First-principles data

the first transition state in the aqueous cleavage of the Si-O bond of SiF3-OAl(OH)2(H2O) (a cluster model of a silicate of Al) by water (3 further explicit waters, in pure water, associative path; at this point: Si-O forms and H transfer) was studied in ωB97M-V/SMD//B3LYP-D4, where its Si-O Wiberg bond order (bond to the leaving group) equals 0.80, its intrinsic atomic orbital charge on the central Si equals 2.00 e, its intrinsic atomic orbital charge on the leaving O equals -1.08 e and its Si-O Wiberg bond order (forming bond) equals 0.47. the third intermediate in the aqueous cleavage of the Si-O bond of Si(OH)3-OSi(OSiH3)3 (a cluster model of SiO2) by water (3 further explicit waters, in pure water, associative path; at this point: adduct) was studied in ωB97M-V/SMD//B3LYP-D4, where its Si-O Wiberg bond order (bond to the leaving group) equals 0.33, its intrinsic atomic orbital charge on the central Si equals 1.88 e and its intrinsic atomic orbital charge on the leaving O equals -0.85 e. Within ωB97M-V/SMD//B3LYP-D4, the second transition state in the aqueous cleavage of the Si-O bond of Si(OH)-O at a corner of the cube Si8O12, whose other corners bear H (a cluster model of SiO2) by water (helped by H3PO4) (3 further explicit waters, etchant at 1 mol/L, associative path; at this point: Si-O breaks and H transfer) is found to have a Si-O Wiberg bond order (bond to the leaving group) of 0.31, an intrinsic atomic orbital charge on the central Si of 1.89 e and an intrinsic atomic orbital charge on the leaving O of -0.93 e. the second intermediate in the aqueous cleavage of the Si-O bond of SiF3-OZr(OH)3 (a cluster model of a silicate of Zr) by F⁻ (3 further explicit waters, etchant at 1 mol/L, associative path; at this point: adduct) was studied in ωB97M-V/SMD//B3LYP-D4, where its Si-O Wiberg bond order (bond to the leaving group) equals 0.68, its intrinsic atomic orbital charge on the central Si equals 2.05 e and its intrinsic atomic orbital charge on the leaving O equals -0.87 e. Within ωB97M-V/SMD//B3LYP-D4, TS2 of Si-O bond cleavage in the SiO₂ model cluster Si(OH)₃-OSiH₃ under aqueous acid hydrolysis with H₃O⁺ (4 further explicit waters, etchant at 1 mol/L, associative path; at this point: H transfer) is found to have a Si-O Wiberg bond order (bond to the leaving group) of 0.46, an intrinsic atomic orbital charge on the central Si of 1.89 e and an intrinsic atomic orbital charge on the leaving O of -0.88 e. Within ωB97M-V/SMD//B3LYP-D4, aqueous Si(CH3)F2-OSiH3 (before any attack on the bond shown by the dash) is found to have a Si-O Wiberg bond order (bond to the leaving group) of 0.78, an intrinsic atomic orbital charge on the central Si of 1.97 e, an intrinsic atomic orbital charge on the leaving O of -1.02 e, a HOMO energy of -11.465 eV and a LUMO energy (may be a diffuse state) of 0.799 eV. the second transition state in the aqueous cleavage of the Si-O bond of Si(OSi(OH)3)F2-OSi(OH)3 (a cluster model of SiO2) by acid hydrolysis with H3O⁺ (3 further explicit waters, etchant at 1 mol/L, associative path; at this point: H transfer) was studied in ωB97M-V/SMD//B3LYP-D4, where its Si-O Wiberg bond order (bond to the leaving group) equals 0.52, its intrinsic atomic orbital charge on the central Si equals 2.01 e and its intrinsic atomic orbital charge on the leaving O equals -0.93 e. Within ωB97M-V/SMD//B3LYP-D4, the second transition state in the aqueous cleavage of the Si-O bond of SiH(SiH3)2-OH (a cluster model of silicon) by acid hydrolysis with H3O⁺ (3 further explicit waters, etchant at 1 mol/L, associative path; at this point: Si-O breaks and H transfer) is found to have a Si-O Wiberg bond order (bond to the leaving group) of 0.18, an intrinsic atomic orbital charge on the central Si of 0.60 e and an intrinsic atomic orbital charge on the leaving O of -0.74 e.